Calculated properties

PBE run on K2PdC2 (P-3m1) finished: lowest Γ-point phonon frequency excluding acoustic modes (imaginary reported as negative) = 52.09 cm-1
LDA run on Al2AsSb (#160), (0001) in-plane biaxial strain of -0.75% finished: lowest Γ-point phonon frequency excluding acoustic modes (imaginary reported as negative) = 55.80 cm-1